Simulation summary

## reaction Hf(NH2)CpCl2* → Hf(NH2)Cl2* + (Cp)* on Hf/N-terminated HfN(100)
rev-vdW-DF2 results
remark: close to its periodic image, so may depend on the cell's size
d<sub>TS</sub>(Hf-C), breaking bond: 3.58 Å
absolute value of the transition-state imaginary frequency, frozen slab: 75 cm^-1
q<sub>ads</sub>(TS), net Bader charge: -1.09 e
ΔE<sub>ZPE</sub>‡ for the forward reaction: -0.11 eV